According to r2SCAN meta-GGA, Mo3Ir4Sn8 (P-3m1) has a width of the photon-energy interval showing hyperbolic behaviour of 0.00 eV, a chroma C* of 1, a CIE L* of 75, an a* value of 0.00, a CIELAB yellow-blue coordinate b* of -1 and a plasma energy (minimum over polarisation directions) of 2.39 eV.
According to r2SCAN meta-GGA, Pd4Pt5In2Sn (P4/mmm) has a width of the photon-energy interval showing hyperbolic behaviour of 0.00 eV, a chroma C* of 3, a CIE L* of 85, an a* value of 0.00, a CIELAB yellow-blue coordinate b* of 3 and a plasma energy (minimum over polarisation directions) of 3.51 eV.
According to r2SCAN meta-GGA, Sr3Pd3CdAs4 (Pmmm) has a width of the photon-energy interval showing hyperbolic behaviour of 0.00 eV, a chroma C* of 2, a CIE L* of 70, an a* value of -1, a CIELAB yellow-blue coordinate b* of -2 and a plasma energy (minimum over polarisation directions) of 3.04 eV.
According to r2SCAN meta-GGA, AlB2-type WB2 (P6/mmm) has a width of the photon-energy interval showing hyperbolic behaviour of 0.00 eV, a chroma C* of 4, a CIE L* of 91, an a* value of -3, a CIELAB yellow-blue coordinate b* of -3 and a plasma energy (minimum over polarisation directions) of 8.95 eV.
At the r2SCAN meta-GGA level, ScMg3Pt4 (Im-3m) shows a width of the photon-energy interval showing hyperbolic behaviour of 0.00 eV, a chroma C* of 13, a CIE L* of 88, an a* value of -1, a CIELAB yellow-blue coordinate b* of 13 and a plasma energy (minimum over polarisation directions) of 5.83 eV.
At the r2SCAN+rVV10 level, CaAuZn (Pnma) shows a width of the photon-energy interval showing hyperbolic behaviour of 0.00 eV, a chroma C* of 7, a CIE L* of 80, an a* value of -2, a CIELAB yellow-blue coordinate b* of -7 and a plasma energy (minimum over polarisation directions) of 4.28 eV.
At the r2SCAN meta-GGA level, MgPtGa (Pnma) shows a width of the photon-energy interval showing hyperbolic behaviour of 0.00 eV, a chroma C* of 15, a CIE L* of 85, an a* value of 2, a CIELAB yellow-blue coordinate b* of 14 and a plasma energy (minimum over polarisation directions) of 5.23 eV.
According to r2SCAN meta-GGA, Li2AlGe (Fm-3m) has a width of the photon-energy interval showing hyperbolic behaviour of 0.00 eV, a chroma C* of 2, a CIE L* of 91, an a* value of -2, a CIELAB yellow-blue coordinate b* of 1 and a plasma energy (minimum over polarisation directions) of 7.43 eV.
At the r2SCAN meta-GGA level, CoIrP (F-43m) shows a width of the photon-energy interval showing hyperbolic behaviour of 0.00 eV, a chroma C* of 12, a CIE L* of 79, an a* value of -1, a CIELAB yellow-blue coordinate b* of 12 and a plasma energy (minimum over polarisation directions) of 6.73 eV.
According to r2SCAN meta-GGA, Nb2VSiC (Cmcm) has a width of the photon-energy interval showing hyperbolic behaviour of 0.00 eV, a chroma C* of 8, a CIE L* of 78, an a* value of -1, a CIELAB yellow-blue coordinate b* of 8 and a plasma energy (minimum over polarisation directions) of 2.86 eV.
At the r2SCAN meta-GGA level, Th4SbTe3 (Im-3m) shows a width of the photon-energy interval showing hyperbolic behaviour of 0.00 eV, a chroma C* of 0.00, a CIE L* of 69, an a* value of 0.00, a CIELAB yellow-blue coordinate b* of 0.00 and a plasma energy (minimum over polarisation directions) of 4.19 eV.
At the r2SCAN meta-GGA level, ZrGeSb (P4/nmm) shows a width of the photon-energy interval showing hyperbolic behaviour of 0.00 eV, a chroma C* of 2, a CIE L* of 76, an a* value of 0.00, a CIELAB yellow-blue coordinate b* of -2 and a plasma energy (minimum over polarisation directions) of 2.38 eV.